At the HSE06 on r2SCAN geometries level, an O atom (bonded to 1 In and 2 Zn; 3.98 Å from the defect) at interstitial H (charge -1; as a hydroxyl; nearest metals Ga at 2.5 Å, In at 2.7 Å, Ga at 2.8 Å, In at 3.0 Å and Zn at 3.1 Å) in In-Ga-Zn oxide (amorphous, 1:1:2 metal atomic ratio) (remark: such values missed their lab check; a learned potential made the glass; the structure isn't a minimum in HSE06; metals trap two of the electrons, and in HSE06 such forms are almost never as stable as charge +1; includes a lasting rearrangement of the glass; the sign means little, as η is near 1) shows a quadrupole coupling C_Q of ¹⁷O of 5.15 MHz.